{"formula": "W3CP2", "sg": "R32", "case": "constrained to the Ta3CP2 lattice", "xc": "PBEsol", "K0 [GPa]": 194}
{"formula": "InGa3As4", "sg": "P-43m", "xc": "HSE06@PBE", "theoretical smallest direct gap [eV]": 0.789, "experiment": "In0.25Ga0.75As (alloy, F-43m): band gap = 1.18 eV (film, strained on GaAs, optical measurement)"}